First-principles data

We ran RPBE on an ordered alloy with Be on 1 of 8 In sites in indium phosphide in F-43m, no. 216 (cell formula In₇BeP₈, SG F-43m, charge 0, tensile axis [111], other σij = 0) (remark: not checked against measurements; earlier instabilities weren't tested) and found that its tensile σ_ideal (first true-stress peak) is 8.09 GPa, its ε_eng at peak tensile stress is 17.5 % and its relative change in ideal tensile strength (ITS) compared with the undoped material is -13.0 %.